First-principles data

Crystal, Symmetry, Theory, Result
ZrSn2S2Se4, Cm, PET-MAD-S 1.6+D3(BJ) (machine-learned potential), bulk modulus K 35 GPa
lutetium indium oxide Lu₃InO₆, R3̄, r²SCAN, cell parameter a 9.367 Å; c lattice constant 10.94 Å; crystal density 8.820 g cm⁻³; average nearest-neighbor distance 2.168 Å; mean separation ⟨d⟩ between oxygen and its 4 closest neighbors 2.229 Å